DFT results

Ta2N in P-31m, added Zn atom, having taken the site of one N, which it pushed off by r2SCAN -> Zn Bader charge -1.19 e, atomic magnetic moment of zinc 0 Bohr magnetons, defect relaxation volume 16.9 Å^3, closest Zn-Ta contact 2.35 Å, closest Zn-N contact 2.65 Å